Computed values

When the (100) Ga2AlAsSb2 surface (Imm2) (4.3 Å film) is calculated with HSE06@PBE, the theoretical band gap is 1.4 eV.
When a Co dopant on a Pt site (Co_Pt) in IrPt (Pmmn) (1 in 16) is calculated with DFT-PBEsol, the unit-cell parameter a is 2.738 angstrom, the b-axis length is 3.850 angstrom, the unit cell dimension c is 5.470 angstrom, the average distance from the dopant site to its 12 nearest neighbors is 2.704 angstrom and the atomic volume change ΔΩ/Ω0 is -0.845 %.
As measured, Ba3NSb (P63/mmc) has a = 7.534, c = 6.643 Å (2H, BaNiO3 type). We ran DFT-PBE on hexagonal antiperovskite Ba3NSb and found that its unit-cell parameter a is 7.624 angstrom, its unit cell dimension c is 6.698 angstrom, its ρ is 5.396 g/cm3, its mean NN distance is 2.910 angstrom and its minimum atomic pair distance r_min is 2.684 angstrom.
When C2/c clinoferrosilite (iron(II) metasilicate) is calculated with DFT (LDA), the theoretical band gap is 0.0 eV.